Computed values

With DFT (LDA), we obtain for an Ag<sub>Sr</sub> center (4-fold site) in strontium hafnate (SrHfO<sub>3</sub>) (space group #63) (site fraction 1/8) a net spin moment of the cell of 1 μB and a largest spin moment on one atom of 0.324 μB.
With r²SCAN+rVV10, we obtain for a S<sub>F</sub> center (site 2 of 3) in K<sub>2</sub>CrOF<sub>5</sub> (space group #63) (dopant: S, 5%) a net spin moment of the cell of 5 μB and a largest spin moment on one atom of 2.302 μB.
Calculations on an O<sub>Cl</sub> center in double perovskite cesium sodium bismuth chloride (site fraction 1/18) with TASK yield a net spin moment of the cell of 1.01 μB and a largest spin moment on one atom of 0.361 μB.
With DD-r²SCANH, we obtain for an In<sub>Ge</sub> center in Na<sub>2</sub>Ga<sub>2</sub>GeSe<sub>6</sub> (space group #43) (site fraction 1/4) (remark: doubtful) a net spin moment of the cell of 1 μB.
Calculations on a neutral v<sub>N</sub> center in Al<sub>3</sub>BN<sub>2</sub>P<sub>2</sub> (space group #115) (periodic cell with 64 atoms) with DFT-r2SCAN yield a net spin moment of the cell of 1 μB.
Calculations on a Pt<sub>Co</sub> center (next to 7 Co, 6 Ge and 1 Ni) in cobalt nickel germanide (Co<sub>5</sub>Ni<sub>2</sub>Ge<sub>4</sub>) (space group #156) (site fraction 1/15) with AM05 (remark: doubtful) yield a net spin moment of the cell of 9.034 μB.
With DFT-PBEsol, we obtain for Ga substituting for Ge in NiIn2GeO6 (space group R3) (1 in 4) a net spin moment of the cell of 7 μB and a largest spin moment on one atom of 1.553 μB.
Calculations on a neutral Mo vacancy in Mg3MoO6 (space group R3) (70-atom cell) with DFT (LDA) yield a net spin moment of the cell of 6 μB and a largest spin moment on one atom of 0.871 μB.
With DFT-PBEsol, we obtain for a Ti<sub>Ta</sub> center in potassium lanthanum tantalum oxide (KLa<sub>2</sub>TaO<sub>6</sub>) (space group #146) (site fraction 1/4) a net spin moment of the cell of 1 μB and a largest spin moment on one atom of 0.212 μB.
With DFT-PBEsol, we obtain for a neutral Cr vacancy (site 1 of 3) in TlCr5S8 (space group C2/m) (28-atom cell) (remark: not the ground state; doubtful: it relaxed to a cell whose proportions differ from the given one's by over 8%) a net spin moment of the cell of 24 μB and a largest spin moment on one atom of 2.660 μB.
With PBEsol+U, we obtain for a Fe<sub>Al</sub> center in 2H-silver aluminum oxide (site fraction 1/8) a net spin moment of the cell of 5.001 μB and a largest spin moment on one atom of 4.259 μB.
Calculations on a neutral Bi vacancy in a sheet of BiSeBr (36-atom cell) with mBEEF yield a net spin moment of the cell of 3 μB and a largest spin moment on one atom of 0.498 μB.
With PBEsol+SOC, we obtain for a Mn<sub>Ga</sub> center in gallium antimonide (GaSb) (site fraction 1/16) (remark: doubtful) a net spin moment of the cell of 4.084 μB.
Calculations on a neutral Zn<sub>Na</sub> center in CaIrO3-type sodium zinc fluoride (periodic cell with 30 atoms) with PBEsol+SOC (remark: doubtful) yield a net spin moment of the cell of 0.481 μB, a largest spin moment on one atom of 0.172 μB and a largest orbital moment on one atom, in size of 0.000 μB.
Calculations on a Sb<sub>Ti</sub> center in tetragonal STO (site fraction 1/8) with DFT-r2SCAN (remark: doubtful: the moment doesn't fit the electron count, so bands are partly filled on this k-mesh) yield a net spin moment of the cell of 0.556 μB and a largest spin moment on one atom of 0.115 μB.
With DFT-PBEsol, we obtain for a neutral v<sub>Sr</sub> center in lithium strontium tantalum oxide (LiSr<sub>3</sub>TaO<sub>6</sub>) (space group #167) (periodic cell with 44 atoms) a net spin moment of the cell of 2 μB and a largest spin moment on one atom of 0.178 μB.
Calculations on a Ga<sub>Mg</sub> center (site 4 of 4) in Mg<sub>2</sub>SeTe (space group #8) (site fraction 1/16) with DFT-r2SCAN yield a net spin moment of the cell of 1 μB and a largest spin moment on one atom of 0.260 μB.
Calculations on a Mn<sub>Si</sub> center in beta-NaFeO2-type magnesium silicon nitride (site fraction 1/8) with PBEsol+U yield a net spin moment of the cell of 3 μB and a largest spin moment on one atom of 3.015 μB.
Calculations on a neutral v<sub>Zr</sub> center (site 1 of 2) in zirconium titanium manganese sulfide (Zr<sub>2</sub>TiMnS<sub>6</sub>) (space group #146) (periodic cell with 30 atoms) with DFT-HSE06 (remark: doubtful) yield a net spin moment of the cell of 13 μB and a largest spin moment on one atom of 4.359 μB.
With SCAN+rVV10, we obtain for a Fe<sub>Ga</sub> center (6-fold site) in monoclinic gallium(III) oxide (site fraction 1/16) a net spin moment of the cell of 5 μB and a largest spin moment on one atom of 4.154 μB.
Calculations on a Pb<sub>Tl</sub> center in rubidium thallium iodide (RbTlI<sub>2</sub>) (space group #166) (site fraction 1/7) with DFT (LDA) (remark: doubtful: the moment doesn't fit the electron count, so bands are partly filled on this k-mesh) yield a net spin moment of the cell of 0.751 μB and a largest spin moment on one atom of 0.312 μB.
Calculations on a neutral K-on-Pb antisite in K2PbHfSe4 (space group P2/m) (32-atom cell) with r²SCAN+rVV10 (remark: doubtful) yield a net spin moment of the cell of 0.000 μB and a largest spin moment on one atom of 0.000 μB.
Calculations on a Cl<sub>Te</sub> center in LiLuSTe (space group #156) (site fraction 1/9) with SCAN+rVV10 (remark: doubtful: the moment doesn't fit the electron count, so bands are partly filled on this k-mesh) yield a net spin moment of the cell of 0.749 μB and a largest spin moment on one atom of 0.048 μB.
With MVS, we obtain for Cd substituting for Ta in M-type LuTaO4 (space group C2/c) (25% Cd) a net spin moment of the cell of 3.002 μB and a largest spin moment on one atom of 0.652 μB.